DFT results

With r2SCAN, we obtain for Ta₂Zn₃Ge (P6₃/mmc) a ⟨ε2^inter⟩ (800–2500 nm) of 34.

With r2SCAN, we obtain for LaIr₆Si₄ (P-6m2) a L* value of 76, a redness (a*) of -2, a CIELAB b* of 2 and a C* of 3.

With r2SCAN+U, we obtain for V₄O₉ (Cmmm) a total magnetic moment per atom of 0.15 μB per atom.

With r2SCAN+U, we obtain for K4CdNp3O12 (Im-3m) an enthalpy of formation of -2.63 eV per atom.

With r2SCAN, we obtain for Tm₅Ru₂ (C2/c) a 46 component of the elastic stiffness tensor in Voigt notation of -1.4 GPa.

Calculations on FrGdTe₂ (R-3m) with HSE06 yield a calculated min. direct gap of 2.02 eV and a calculated E_gap with SO coupling of 1.65 eV.

Calculations on Cs₂TaBr₅Cl (I4mm) with r2SCAN+rVV10 yield an electron DOS effective mass of 2.8 m₀, a 300 K effective density of conduction-band states NC of 1.1e+20 cm⁻³, an energy offset of the next same-spin conduction band of 0.05 eV, a mh of 19 m₀, a DOS effective mass m*_DOS (holes) of 8.2 m₀ and an effective density of states in the valence band at room temperature of 5.9e+20 cm⁻³.

Calculations on RbHg₂UCl₆ (P-3m1) with r2SCAN+rVV10 yield an electron effective mass in the ab plane of 20 m₀ and an electron effective mass along the c axis of 32 m₀.